Calculations on Al4GaP5 in I-4 with DFT (PBEsol) (remark: doubtful) yield an electron effective mass of 0.32 m_e.

Calculations on Zr3Mg2O8 in C2/m with r²SCAN+D3(BJ)-ATM (remark: doubtful) yield an electron effective mass of 1.33 m_e.

With DFT (PBEsol), we obtain for K4STe in R-3m an electron effective mass of 0.32 m_e.

Calculations on CdYCsBr6 in P312 with r²SCAN+SOC yield an electron effective mass of 0.72 m_e.

Calculations on Mg2NaCsSb2 in P-3m1 with LAK yield an electron effective mass of 0.32 m_e.

Calculations on BiCuLa2S5 in Ima2 with DFT (PBEsol) yield an electron effective mass of 0.55 m_e.

With HSE03, we obtain for CdSiF6 in R-3 an electron effective mass of 0.61 m_e.

Calculations on Ge4S2SeTe in Cm with HLE16 yield an electron effective mass of 0.20 m_e.

With HSE06 hybrid DFT, we obtain for CaLi4Sb2 in R-3m an electron effective mass of 0.34 m_e.

Calculations on LaSc2F3At6 in Cm with r²SCAN+D3(BJ) (remark: doubtful) yield an electron effective mass of 0.97 m_e.

Calculations on CuMgNaSe2 in P2/c with HSE06 hybrid DFT yield an electron effective mass of 0.32 m_e.

Calculations on GaIn2AlS2Se4 in P1 with r2SCAN meta-GGA yield an electron effective mass of 0.21 m_e.

Calculations on AlAgGeO4 in I-4 with AM05 yield an electron effective mass of 0.39 m_e.

Calculations on SrBiBO4 in C2/m with r²SCAN+D3(BJ)-ATM (remark: doubtful) yield an electron effective mass of 0.79 m_e.

With DFT-LDA, we obtain for Ag3SO4F in P-43m an electron effective mass of 0.41 m_e.

Calculations on La2RbCsO4 in P-6m2 with r2SCAN meta-GGA yield an electron effective mass of 0.63 m_e.

Calculations on Na4H4TeSSe2 in Cm with r2SCAN meta-GGA yield an electron effective mass of 0.33 m_e.

With DFT (PBEsol), we obtain for RbRhS2 in R-3m an electron effective mass of 0.35 m_e.

Calculations on WZn2MgN4 in I-42m with r2SCAN meta-GGA yield an electron effective mass of 0.65 m_e.

Calculations on ScGaCO in R-3m with r2SCAN meta-GGA yield an electron effective mass of 0.68 m_e.

With mBJ, we obtain for zirconium orthogermanate (ZrGeO4) in Cmmm an electron effective mass of 0.50 m_e.

With r2SCAN meta-GGA, we obtain for WZrK2O6 in Fm-3m (remark: doubtful) an electron effective mass of 0.48 m_e.

With r2SCAN meta-GGA, we obtain for Au2InScSe3S in P1 an electron effective mass of 0.53 m_e.

With HSE06 hybrid DFT, we obtain for CdKCsO2 in C2/m an electron effective mass of 0.42 m_e.

With rVV10, we obtain for PtZr2S3Se3 in P3m1 (remark: doubtful: the gap is so narrow that the bands may be inverted) an electron effective mass of 0.57 m_e.

Calculations on Sn4Cs4BrCl11 in Pm with r2SCAN meta-GGA yield an electron effective mass of 0.91 m_e.

Calculations on Ga3CuP2Se2 in P-4m2 with r2SCAN meta-GGA yield an electron effective mass of 0.11 m_e.

Calculations on WCd2MgO6 in R3 with AM05 yield an electron effective mass of 0.80 m_e.

With DFT (PBEsol), we obtain for Ag2HfSe3 in Imm2 an electron effective mass of 0.27 m_e.

With r2SCAN meta-GGA, we obtain for ZnMg4S4Te in I-4 an electron effective mass of 0.24 m_e.

With HLE16, we obtain for Rb2KCl3 in P-3m1 an electron effective mass of 0.55 m_e.

With r²SCAN+D3(BJ), we obtain for In3ScS6 in R3 (remark: doubtful) an electron effective mass of 0.49 m_e.